Simulation summary

Calculations on Sb substituting for Sn in HfCuSn (space group I4/mmm) (1 in 10) with DFT-r2SCAN yield a substitutional energy of -0.4 eV.
Calculations on tin substituting for gallium (site 1 of 3) in Ga₃Al₅N₇As (space group Cm) (1 in every 6 substituted) with r2SCAN-L (remark: doubtful: it includes the strain energy of another functional's geometry) yield a substitutional energy of 2.4 eV.
With rVV10, we obtain for tantalum substituting for niobium (site 1 of 2) in Hf₂ZrNb₂S₁₀ (space group P3m1) (1 in every 6 substituted) a substitutional energy of 0.0 eV.
With DFT-PBEsol, we obtain for aluminum substituting for silicon in Mg₂SnSiN₄ (space group I4̄2m) (1 in every 5 substituted) a substitutional energy of 1.9 eV.
With DFT-r2SCAN, we obtain for tin substituting for magnesium in MgScCu₂ (space group Fm3̄m) (1 in every 8 substituted) a substitutional energy of -0.8 eV.
With WC, we obtain for thallium substituting for silicon in SrSi2-type BaSi₂ (1 in every 32 substituted) (remark: doubtful: it includes the strain energy of another functional's geometry) a substitutional energy of 0.7 eV.
Calculations on mercury substituting for gold in Au₃Ag₃Al₂ (space group P6̄2m) (1 in every 9 substituted) with PET-OMAD-S (machine-learned potential) yield a substitutional energy of 0.8 eV.
Calculations on Pb substituting for Ga in Zr5Co2Ga (space group I4/mcm) (1 in 4) with DFT-r2SCAN yield a substitutional energy of 0.6 eV.
Calculations on tin substituting for aluminum in Ga₂AlAsSe₃ (space group Cm) (1 in every 6 substituted) with r2SCAN+D3(BJ)-ATM (remark: doubtful) yield a substitutional energy of 2.3 eV.
Calculations on titanium substituting for scandium in orthorhombic perovskite ScAlO₃ (1 in every 8 substituted) with BEEF-vdW (remark: doubtful: it includes the strain energy of another functional's geometry) yield a substitutional energy of 2.4 eV.
Calculations on arsenic substituting for gallium in beta-CoGa (1 in every 16 substituted) with PET-OMat-S (machine-learned potential) yield a substitutional energy of 0.9 eV.
Calculations on germanium substituting for carbon (next to 4 Si) in TiSi₄C₅ (space group Imm2) (1 in every 25 substituted) with PET-MAD-S 1.6+D3(BJ) (machine-learned potential) (remark: doubtful: the cell isn't fully relaxed) yield a substitutional energy of 3.5 eV.